## hydroxylated α-cristobalite SiO2(101) (single silanols, 4.9 OH/nm²), band of the O-H stretch of weakly hydrogen-bonded OH bonded to Hf and Si (one mode per cell) at the reacting site after the step Hf-O-H* + AlMe3 → Hf-O-AlMe2* + CH4 (earlier: HfCl4 binds at O-H and loses Cl as HCl, then H2O replaces the grafted group's Cl with OH, releasing HCl (three times)), cell area 1.6 nm²
r2SCAN+rVV10 results
remark: not checked against measurements; the product may have lower forms
absolute IR intensity A per cell (E-field perpendicular to the surface): 0.8 km/mol